r²SCAN predicts that an In atom (bonded to 5 O; to 6 O without the defect; 2.19 Å from the defect) at an O vacancy (charge +2; the missing O was bonded to 3 In and 1 Ga; nearest metals In at 2.2 Å, In at 2.3 Å, Ga at 2.3 Å, In at 2.7 Å and In at 3.4 Å) in InGaZnO4 (amorphous, quench rate = 270 K/ps) (remark: not checked against measurements; a learned potential made the glass; the structure isn't a minimum in HSE06; without the cell's charged background, about 0.2 eV higher per unit of positive charge; with the core hole its sign may differ) has an initial-state In 1s core-level binding energy shift relative to the In average in the defect-free film of 0.81 eV and an In 1s binding energy shift without final-state effects, relative to the same atom in the absence of the defect of 0.46 eV.